| compound | space group | system | theory | result |
|---|---|---|---|---|
| LuCuO2 | R-3m | temperature: 300 | HSE06 | HSE06 BTE lattice thermal conductivity κ$_{L}$ in the best-conducting direction at room temperature 34.63 W/mK; average lattice thermal conductivity without isotope scattering at room temperature from the Boltzmann transport equation using HSE06 27.60 W/mK; fractional four-phonon scattering rate Γ$_{4}$/Γ$_{tot}$ of heat-carrying phonons at room temperature from the HSE06 Boltzmann transport equation (BTE) 8.8 %; MFP below which phonons contribute 50% of κ$_{lat}$ at room temperature (HSE06, BTE) 227.9 nm; κ$_{ph}$(300 K) along a from HSE06 Boltzmann transport calculations 23.61 W/mK; phononic thermal conductivity κ$_{ph}$ parallel to the crystallographic b axis at room temperature from the BTE at the HSE06 level 23.61 W/mK |
| MgTiSb2O8 | Cmm2, no. 35 | temperature: 300, grain: 20 | HSE06 | HSE06 BTE lattice thermal conductivity κ$_{L}$ in the best-conducting direction at room temperature 23.54 W/mK; average lattice thermal conductivity without isotope scattering at room temperature from the Boltzmann transport equation using HSE06 19.44 W/mK; fractional four-phonon scattering rate Γ$_{4}$/Γ$_{tot}$ of heat-carrying phonons at room temperature from the HSE06 Boltzmann transport equation (BTE) 3.7 %; MFP below which phonons contribute 50% of κ$_{lat}$ at room temperature (HSE06, BTE) 75.7 nm; κ$_{ph}$(300 K) along a from HSE06 Boltzmann transport calculations 15.68 W/mK; phononic thermal conductivity κ$_{ph}$ parallel to the crystallographic b axis at room temperature from the BTE at the HSE06 level 23.54 W/mK |
| rhombohedral LaAlO3 | R-3c | - | HSE06 | HSE06 BTE lattice thermal conductivity κ$_{L}$ in the best-conducting direction at room temperature 10.73 W/mK |
| CsCuO | I4/mmm, tetragonal | temperature: 300 | HSE06 | HSE06 BTE lattice thermal conductivity κ$_{L}$ in the best-conducting direction at room temperature 0.88 W/mK; average lattice thermal conductivity without isotope scattering at room temperature from the Boltzmann transport equation using HSE06 0.84 W/mK; fractional four-phonon scattering rate Γ$_{4}$/Γ$_{tot}$ of heat-carrying phonons at room temperature from the HSE06 Boltzmann transport equation (BTE) 17.6 %; MFP below which phonons contribute 50% of κ$_{lat}$ at room temperature (HSE06, BTE) 8.9 nm; κ$_{ph}$(300 K) along a from HSE06 Boltzmann transport calculations 0.81 W/mK; phononic thermal conductivity κ$_{ph}$ parallel to the crystallographic b axis at room temperature from the BTE at the HSE06 level 0.81 W/mK |